* Rh4Co5Ni (P-6m2, No. 187): PBEsol+DMFT largest local d moment surviving at long times in the paramagnet 0.934 Bohr magnetons, largest instantaneous d-shell magnetic moment 1.679 Bohr magnetons, quasiparticle mass enhancement 2.149